Calculated properties

GGA-PBEsol run on As1 La2 Te1 (space group P4/mmm) finished: C13 = 15.70 GPa, C33 = 173.8 GPa, C44 = 19.69 GPa, Voigt-Reuss-Hill Poisson ratio ν_VRH = 0.276, longitudinal sound speed in the polycrystalline material = 4.200 km s⁻¹, transverse sound velocity v_t of the polycrystalline aggregate = 2.336 km s⁻¹
GGA-PBEsol run on HfAlC2 (space group P4/mmm) finished: C13 = 111.8 GPa, C33 = 361.6 GPa, C44 = 86.20 GPa, ħω_p (directional average) = 5.564 eV, in-plane Drude plasma frequency = 4.796 eV, ħω_p,c = 6.847 eV
DFT-LDA run on Nb2 Pb1 (space group I4/mmm) finished: C13 = 110.8 GPa, C33 = 255.6 GPa, C44 = 87.50 GPa, Voigt-Reuss-Hill Poisson ratio ν_VRH = 0.285, longitudinal sound speed in the polycrystalline material = 4.860 km s⁻¹, transverse sound velocity v_t of the polycrystalline aggregate = 2.666 km s⁻¹
GGA-PBEsol run on Ag1 Pd2 Zr1 (space group P4/mmm) finished: C13 = 107.8 GPa, C33 = 271.3 GPa, C44 = 60.84 GPa, ħω_p (directional average) = 4.456 eV, in-plane Drude plasma frequency = 4.693 eV, ħω_p,c = 3.941 eV
DFT-LDA run on Pb2SeBr2 (space group R-3m) finished: C13 = 18.50 GPa, C33 = 31.00 GPa, C44 = 13.17 GPa, Voigt-Reuss-Hill Poisson ratio ν_VRH = 0.292
GGA-PBEsol run on Cd1 Ga1 Sc1 (space group P-6m2) finished: C13 = 46.36 GPa, C33 = 121.8 GPa, C44 = 53.72 GPa, ħω_p (directional average) = 4.662 eV, in-plane Drude plasma frequency = 4.358 eV, ħω_p,c = 5.216 eV
HSE06 hybrid DFT run on Cl5 Cu1 Fr2 (space group P4/mmm) finished: C13 = 6.59 GPa, C33 = 29.47 GPa, C44 = 6.95 GPa, maximum local spin moment = 0.600 μB, Voigt-Reuss-Hill Poisson ratio ν_VRH = 0.257, longitudinal sound speed in the polycrystalline material = 2.162 km s⁻¹
GGA-PBEsol run on In1 Pt2 Sc1 (space group P4/mmm) finished: C13 = 119.0 GPa, C33 = 254.8 GPa, C44 = 60.54 GPa, ħω_p (directional average) = 5.005 eV, in-plane Drude plasma frequency = 6.007 eV, ħω_p,c = 1.724 eV
GGA-PBEsol run on VNbP2 (space group P-3m1) finished: C13 = 165.6 GPa, C33 = 380.9 GPa, C44 = 225.0 GPa, ħω_p (directional average) = 3.148 eV, in-plane Drude plasma frequency = 3.089 eV, ħω_p,c = 3.263 eV
GGA-PBEsol run on As1 Sc2 Se1 (space group R-3m) finished: C13 = 61.93 GPa, C33 = 140.7 GPa, C44 = 74.33 GPa, ħω_p (directional average) = 4.774 eV, in-plane Drude plasma frequency = 4.943 eV, ħω_p,c = 4.418 eV
GGA-PBEsol run on As1 Br6 Cs1 Li2 (space group R-3) finished: C13 = 5.97 GPa, C33 = 21.56 GPa, C44 = 4.21 GPa, Voigt-Reuss-Hill Poisson ratio ν_VRH = 0.279, longitudinal sound speed in the polycrystalline material = 2.534 km s⁻¹, transverse sound velocity v_t of the polycrystalline aggregate = 1.402 km s⁻¹
HSE06 hybrid DFT run on Al1 Rh2 Zn1 (space group P4/mmm) finished: C13 = 139.0 GPa, C33 = 309.2 GPa, C44 = 118.2 GPa, Voigt-Reuss-Hill Poisson ratio ν_VRH = 0.276, longitudinal sound speed in the polycrystalline material = 6.044 km s⁻¹, transverse sound velocity v_t of the polycrystalline aggregate = 3.361 km s⁻¹